compound, space group, theory, color coordinate L*, CIELAB red-green coordinate a*, CIELAB yellow-blue coordinate b*, "CIE 1976 a,b chroma"
YFeNi₄, P6̄m2, r²SCAN, 83, 0.00, 2, 2
Y₆Bi₃Sb₂Se, C2/m, r²SCAN+rVV10, 68, 1, 0.00, 1
BaLa₂Pt₉, R3̄m, r²SCAN, 80, 0.00, 4, 4
Ba₂NiRhBi₄, Amm2, r²SCAN+rVV10, 74, 1, 6, 6